Ti3Ga (space group Pmmn), (100) face, d_slab = 6.9 Å by MS-B86bl → calculated band gap 0.00 eV
CsK3V4N8 (space group P-4m2) by HSE06 → calculated band gap 1.28 eV
Zr5MnSb2 (space group I4/mcm) by LDA → calculated band gap 0.00 eV
TaNi2S3 (space group P21/m), sheet, 1 monolayer by rev-vdW-DF2 → calculated band gap 0.00 eV